Calculated properties

According to LAK, Ge₃Hf₂SiN₈ (#5) (remark: doubtful: it includes the strain energy of another functional's geometry) has an excess enthalpy over a mechanical mixture of C2 Ge₃Si₃N₈ and C2 Ge₃Hf₃N₈ of 35.30 meV atom⁻¹.